Simulation summary

When tetragonal Pd<sub>5</sub>AuCu<sub>2</sub> (#139) is calculated with PBEsol, the E<sub>f</sub> is -0.1 eV per atom.
We ran MACE-MPA-0+D3(BJ) (machine-learned potential) on rhombohedral Ga<sub>2</sub>Al<sub>5</sub>N<sub>7</sub> (#160) and found that its E<sub>f</sub> is -1.3 eV per atom.
We ran optB86b-vdW on rhombohedral Bi<sub>2</sub>PoSe<sub>2</sub> (#160) (remark: doubtful: it includes the strain energy of another functional's geometry) and found that its E<sub>f</sub> is -0.3 eV per atom.
When monoclinic ordered Ni<sub>3</sub>Si<sub>3.5</sub>Ge<sub>0.5</sub> (#6) is calculated with r2SCAN, the E<sub>f</sub> is -0.3 eV per atom.
When SrGe2I6 (C2/m) is calculated with LDA (remark: doubtful: it includes the strain energy of another functional's geometry), the E<sub>f</sub> is -1.1 eV per atom.
When trigonal CsSnSbBr<sub>6</sub> (#149) is calculated with r²SCAN-L (remark: doubtful: it includes the strain energy of another functional's geometry), the E<sub>f</sub> is -1.1 eV per atom.
When orthorhombic cerium gallate (#62) is calculated with BLYP (remark: doubtful: it includes the strain energy of another functional's geometry), the E<sub>f</sub> is -2.6 eV per atom.
We ran SevenNet-0 (machine-learned potential) on tetragonal Ir<sub>2</sub>PdSi<sub>2</sub> (#127) and found that its E<sub>f</sub> is -0.6 eV per atom.
When trigonal CoTeS (#156) is calculated with HSE06 (remark: doubtful: it includes the strain energy of another functional's geometry), the E<sub>f</sub> is -0.2 eV per atom.
We ran MACE-MPA-0 (machine-learned potential) on tetragonal Ba<sub>2</sub>Pd<sub>4</sub>AuSn<sub>3</sub> (#115) and found that its E<sub>f</sub> is -0.7 eV per atom.
We ran AM05 on rhombohedral Sn<sub>6</sub>CuAg<sub>5</sub> (#148) (remark: doubtful: it includes the strain energy of another functional's geometry) and found that its E<sub>f</sub> is 0.0 eV per atom.
When tetragonal Ti<sub>2</sub>Si (#140) is calculated with r2SCAN, the E<sub>f</sub> is -0.7 eV per atom.
When orthorhombic Zr<sub>3</sub>Ni<sub>4</sub>Ge<sub>2</sub>Si<sub>2</sub> (#71) is calculated with HSE06, the E<sub>f</sub> is -0.9 eV per atom.
We ran r²SCAN+D3(BJ) on monoclinic ordered ZrSe<sub>1.5</sub>Te<sub>0.5</sub> (#9) (remark: doubtful: it includes the strain energy of another functional's geometry) and found that its E<sub>f</sub> is -1.4 eV per atom.
When orthorhombic ordered SnS<sub>0.5</sub>Se<sub>1.5</sub> (#31) is calculated with rev-vdW-DF2, the E<sub>f</sub> is -0.4 eV per atom.
When cubic PdCu<sub>2</sub>Al (#216) is calculated with PBEsol, the E<sub>f</sub> is -0.4 eV per atom.